Formula  Symmetry  System  Functional  Result  measured
GaN  P63/mmc  at 1.5 GPa  HSE06 hybrid DFT  computed direct gap Eg,dir 2.871 eV  GaN (2H, P63mc) at ambient pressure: band gap = 3.39 eV (direct)
brookite TiO₂  -  -1.6% biaxial strain in the (010) plane  Buckingham (force field)  elastic strain energy 3.445 meV/atom; ⟨σ∥⟩ (tension positive) -3.353 GPa  -